First-principles data

With r²SCAN, we obtain for a Sc-for-Hf substitution neighboring a Ta-for-Hf substitution (Sc_{Hf}–Ta_{Hf}) in m-hafnium oxide (q = 0) (remark: such values missed their lab check, which had only other elements) an initial-state Hf 4f binding-energy shift from the perfect crystal (one atom 3.3 Å from the defect's centre) of 0.04 eV and an initial-state Hf 4f binding-energy shift from the perfect crystal (one atom 4.4 Å from the defect's centre) of -0.10 eV.